Calculated properties

At the rMS-RPBEl level, YLuHf4C3N3 (P2/m) shows a N(E) within ~0.4 eV of E_F of 0.155 states/eV per atom.
According to GAM, a neutral Se-on-S antisite (site 5 of 5) in Hf2Ta2S5Se3 (P3m1) (36-atom cell) has a N(E) within ~0.4 eV of E_F of 0.336 states/eV per atom.
According to HSEsol, the neutral point defect Zn_i in tetragonal La5Zn3 intermetallic (P4/mmm) (simulation box of 32 atoms) has a N(E) within ~0.4 eV of E_F of 0.794 states/eV per atom.
At the WC level, monoclinic Y2Si3Ge3 (C2/m) shows a N(E) within ~0.4 eV of E_F of 0.352 states/eV per atom.